{"compound": "bare anatase TiO2(101)", "system": "surface Ti atom (bonded to 5 O, and to Cl of the adsorbate; 0.8 Å below the adsorbate-free surface's top heavy atom; one of 2 alike) beside reacted SiCl4 (split into Cl3Si (on O and Ti) and Cl (on Ti)), coverage 0.86 per nm²", "method": "PBEsol ΔSCF on r2SCAN+rVV10 geometries", "remark": "its lab check passed, but had no case like this; other products may be lower; less sure for a transition metal in a compound", "Ti 2p3/2 relative binding energy (substrate line set to zero) [eV]": -0.17}
{"compound": "bare TiN(100)", "system": "surface Ti atom (bonded to 5 N, and to N of the adsorbate; level with the adsorbate-free surface's top heavy atom; one of 2 alike) beside the adsorbed product of the step N2H4 → NHNH2* + H* (N2H4 dissociates at a bond to H), coverage 0.86 per nm²", "method": "RPBE ΔSCF on r2SCAN+rVV10 geometries", "remark": "its lab check passed, but had no case like this; the program warned about the relaxation's electronic state; the product may have lower forms", "Ti 2p3/2 relative binding energy (substrate line set to zero) [eV]": 0.22}